First-principles data

compound & symmetry & method & calculated band gap [eV] \\
\hline
Ir$_2$Pd$_3$ & C2/m, #12 & HSEsol & 0.00 \\